Computed values

| Crystal | Symmetry | System | Functional | Result |
|---|---|---|---|---|
| rutile (titanium dioxide) | - | substitutional Mn impurity at the Ti site (MnTi), charge -2, spin 5/2, about D2h symmetry | PBEsol on HSE06 geometries | total manganese spin population 4.19 electrons; total oxygen spin population 0.28 electrons; total titanium spin population 0.53 electrons |
| Si2N2O | Cmc21 | Mn on Si's site, charge +1, spin 1, about C1 symmetry | DD-PBE0 on HSE06 geometries | total manganese spin population 2.01 electrons; total nitrogen spin population -0.07 electrons; total oxygen spin population 0.01 electrons; total silicon spin population 0.05 electrons |